Formula	Space group	System	Functional	Shortest O-Nb interatomic distance [angstrom]	Shortest O-C interatomic distance [angstrom]
columbium carbide (NbC)	Fm-3m	interstitial O atom, another low site, O takes a site of C and pushes that atom out, O next to 6 Nb and 1 C, host C displaced off the lattice sites, 0.36 Å from the nearest ideal C site	DFT (r2SCAN)	2.18	2.47